{"formula": "WNbAl10", "sg": "#149", "xc": "WC", "volume per atom [Å^3/atom]": 16}
{"formula": "ZrIn2Si", "sg": "#139", "xc": "r2SCAN", "volume per atom [Å^3/atom]": 20}
{"formula": "LuBiV2O8", "sg": "#119", "xc": "PBEsol", "volume per atom [Å^3/atom]": 13}
{"formula": "Ag3P (trisilver phosphide)", "sg": "#59", "xc": "r2SCAN-L", "volume per atom [Å^3/atom]": 17}
{"formula": "AlAsSiSe", "sg": "#156", "xc": "PET-MAD-S 1.6+D3(BJ) (machine-learned potential)", "volume per atom [Å^3/atom]": 24}
{"formula": "HfZr5Rh4Cu2", "sg": "#107", "case": "+3% biaxial strain in the (110) plane", "xc": "HSE06", "volume per atom [Å^3/atom]": 18}
{"formula": "Ta6W4CuRh", "sg": "#139", "xc": "HISS", "volume per atom [Å^3/atom]": 16}
{"formula": "BaSrHf3O8", "sg": "Cm", "xc": "PBEsol", "volume per atom [Å^3/atom]": 16}
{"formula": "Nb6C2O3N", "sg": "Cm", "xc": "HSE06", "volume per atom [Å^3/atom]": 12}
{"formula": "Ga4SeS3Te2", "sg": "Cm", "xc": "LDA", "volume per atom [Å^3/atom]": 25}
{"formula": "ordered Sc0.75Ga0.25N", "sg": "#47", "case": "+0.8% biaxial strain in the (010) plane", "xc": "PET-OMat-S (machine-learned potential)", "volume per atom [Å^3/atom]": 11}
{"formula": "AlB2N3", "sg": "I-4m2", "xc": "r2SCAN", "volume per atom [Å^3/atom]": 7}